According to RPBE//rev-vdW-DF2, the reaction CH2NC(CH3)NC* → CHNC(CH3)NC* + H* on Ru(10-15) (remark: not checked against measurements) has a ΔE_rxn (species adsorbed separately) of 0.03 eV.

At the RPBE//rev-vdW-DF2 level, the reaction cyclo[CCCH(O)CHCHCH]* + O* → cyclo[CCCCH(O)CHCH]* + OH* on Mo(321) (remark: not checked against measurements) shows a ΔE_rxn (species adsorbed separately) of 0.72 eV.